| Crystal | Space group | System | Functional | DOS near E_F (about ±0.2 eV) [states/eV per atom] |
|---|---|---|---|---|
| Ba2IrO4 | #139 | (100) plane strained biaxially by +0.8% | rVV10 | 0.536 |
| Cu2ScSi2 | #139 | under 16 GPa | PBEsol | 0.224 |